Simulation summary

Within RPBE//r²SCAN+rVV10, the reaction Si* + 4 iPrOH(g) → Si vacancy holding 4 H + Si(OiPr)4(g) at a top Si atom (originally bonded to 4 O) on amorphous SiO2 at a free-OH density of 1.4 nm⁻² (surface area of 1.45 nm² per cell) (remark: r2SCAN+rVV10 missed its lab check on which materials etch; a state may be metastable; another Si also takes a fifth neighbour, which the equation doesn't show; one patch of a glass that a learned potential made; the site is in a strained three-membered ring; the surface is metastable, as it has a lower form) is found to have an overall reaction energy per atom removed of -1.22 eV. Within r²SCAN+rVV10//rev-vdW-DF2, the reaction N2H4* → 2 NH2* on Ir(111) precovered with 2.5 Me-amd per nm² (1.61 nm² cell, Me-amd: N,N'-dimethylacetamidinate) (remark: the same calculation in rev-vdW-DF2 missed its lab check on clean surfaces' barriers) is found to have an activation barrier from the adsorbed reactant of 0.37 eV and a reverse activation barrier from the separately adsorbed products of 1.43 eV.